Computed values

| Compound | Space group | System | Method | Work function [eV] |
|---|---|---|---|---|
| LaRuSi₃ | #107 | (001)-oriented surface, Ru-terminated, with 2 Si beneath | r²SCAN | 4.2 |
| Ge2Se3 | R-3m | (01-111) surface, ending in Se over Ge | r2SCAN+rVV10 | 5.2 |
| Co₂ZnGa | #139 | (101)-oriented surface, terminated by a half-occupied layer of Zn, with Co beneath | r²SCAN | 4.2 |
| L21 Co₂MnSb | - | (100)-oriented surface, MnSb-terminated, with 2 Co beneath | r²SCAN | 4.0 |